Simulation summary

The (11-20) facet of LaCsTe2 (space group #160) (11.7 Å thick) was studied in HSE06 hybrid DFT, where its conduction band minimum below the vacuum level equals 2.34 eV.
Within TM, the (100) facet of SnHgNa2Se4 (space group #82) (16.8 Å thick) is found to have a conduction band minimum below the vacuum level of 4.20 eV.
Within DFT-LDA, an isolated sheet of Ga6Se5S (remark: doubtful) is found to have a conduction band minimum below the vacuum level of 4.09 eV.
The (110) facet of MgGeN2 (space group #122) (10.0 Å thick) was studied in rMS-RPBEl, where its conduction band minimum below the vacuum level equals 2.99 eV.
Within HSE06 hybrid DFT, the (100) facet of HgGeSe (space group #11) (3.9 Å thick) is found to have a conduction band minimum below the vacuum level of 3.64 eV.
Within GGA-PBEsol, the (010) facet of Mg2Ba3As4 (space group #12) (4.5 Å thick) is found to have a conduction band minimum below the vacuum level of 2.21 eV.
Within HISS+SOC, the (100) facet of Sr2Ca2SbBiO (space group #107) (4.8 Å thick) is found to have a conduction band minimum below the vacuum level of 2.31 eV.
Within MS0, a sheet of Ga2TeSe (space group C2/m) (1 layer) is found to have a conduction band minimum below the vacuum level of 3.87 eV.
Within r2SCAN+rVV10, an isolated sheet of SnGeBi4Te8 (space group #10) (number of layers: 2) is found to have a conduction band minimum below the vacuum level of 4.26 eV.
A sheet of NbS2H (space group R3m) (1 layer) was studied in DFT-LDA, where its conduction band minimum below the vacuum level equals 4.54 eV.
The (100) facet of Al5PSb4 (space group #82) (19.0 Å thick) was studied in HSE06 hybrid DFT, where its conduction band minimum below the vacuum level equals 4.29 eV.
The (001) surface of YSc2N3 (space group P4/nmm) (13.8 Å film) was studied in vdW-DF-cx, where its conduction band minimum below the vacuum level equals 2.83 eV.